Calculated properties

ordered Ge1.5Si0.5C (P3m1) was studied in DFT (PBEsol), where its density of states within about 0.2 eV of the Fermi level equals 0.297 states/eV per atom.

Within DFT-LDA, SiPt (I-4m2) is found to have a density of states within about 0.2 eV of the Fermi level of 0.463 states/eV per atom and a mean Fermi velocity of 7.497 10⁵ m/s.

B2 ErZn (Pm-3m) was studied in DFT (PBEsol) (remark: doubtful), where its density of states within about 0.2 eV of the Fermi level equals 7.970 states/eV per atom, its mean Fermi velocity equals 0.476 10⁵ m/s and its spin polarisation near the Fermi level equals -92.26 %.

bcc niobium was studied in DFT (PBE), where its density of states within about 0.2 eV of the Fermi level equals 1.532 states/eV per atom and its mean Fermi velocity equals 5.543 10⁵ m/s.